First-principles data

formula  symmetry  case  functional  remark  result
LaNb$_{3}$O$_{9}$  C2/m  (110) face, top layer 2 O (out of NbO$_{2}$), then O, Nb (out of NbO$_{2}$), LaO, NbO$_{2}$, O, NbO$_{2}$, LaO, NbO$_{2}$, O, NbO$_{2}$ and O, from the bulk band edges  HSE06  -  ionization energy 7.70 eV
TiAuGa$_{2}$  P4/mmm  (100) face, top layer TiGa, then AuGa and, on the other side, top layer AuGa, then TiGa  r²SCAN  -  surface energy γ̄ (mean of top and bottom surfaces) 1.45 J/m2; directionally averaged mean tensile surface stress f 2.5 N/m
c-diindium trioxide  -  Ga-F pair (Ga$_\text{In}$–F$_\text{i}$)  r²SCAN  Ga_In–F_i can rearrange into a lower defect  acceptor ionization energy (0/1-) 0.49 eV
GaP  -  Ti migration by the interstitial mechanism, zinc-blende, charge +1, unpaired electrons: 3  RPA+ on HSE06's orbitals  -  E$_{mig}$ for diffusion in three dimensions 1.82 eV